Calculated properties

[r²SCAN] ScY₄S₇ (space group Cm, #8): incompressibility = 84 GPa
[r²SCAN] Co₂Fe₃ (space group P4/mmm, #123): incompressibility = 196 GPa
[r²SCAN] CrSbS (space group P213): incompressibility = 82 GPa
[r²SCAN] Ca2PdSn (space group Amm2): incompressibility = 39 GPa
[r²SCAN] Al₂Cs₂Si₃O₁₀ (space group Fdd2, #43): incompressibility = 31 GPa
[r²SCAN+U] NbTiO₄ (space group I4₁md, #109): incompressibility = 206 GPa
[r²SCAN] MnCoRhAl (space group F-43m): incompressibility = 167 GPa
[r²SCAN] Zn₂Y (space group Imma, #74): incompressibility = 72 GPa